Calculated properties

crystal, space group, case, theory, minimum Cl-Pd distance [Å], Cl–vacancy distance (vacancy on the nearest ideal Si site) [Å]
Pd2Si, "P-62m, No. 189", "chlorine trapped by the silicon vacancy, the lowest of the inequivalent Si sites, Cl next to 9 Pd", r2SCAN meta-GGA, 2.47, 0.00